Simulation summary

YGaAl₂N₄ [Pm], lead-on-gallium substitution (PbGa), substitution level 1/4 by TASK => net spin magnetisation per cell 0.997 μ_B, maximum atom-resolved spin moment 0.202 μ_B
CsCaN₃O₆ [R3], neutral missing calcium atom (VCa), calculated in a cell of 44 atoms by PBEsol => net spin magnetisation per cell 2 μ_B, maximum atom-resolved spin moment 0.123 μ_B
Au₃NbTe₄ [P-43m], cadmium-on-gold substitution (CdAu), substitution level 1/12 by PBEsol+SOC (remark: doubtful) => net spin magnetisation per cell 0.495 μ_B, maximum atom-resolved spin moment 0.174 μ_B, max. abs. orbital moment on a single atom 0.003 μ_B
Cs₅AuO₂Se [P4/mmm], neutral gold-on-selenium antisite defect (AuSe), calculated in a cell of 36 atoms by PBEsol => net spin magnetisation per cell 0.994 μ_B, maximum atom-resolved spin moment 0.071 μ_B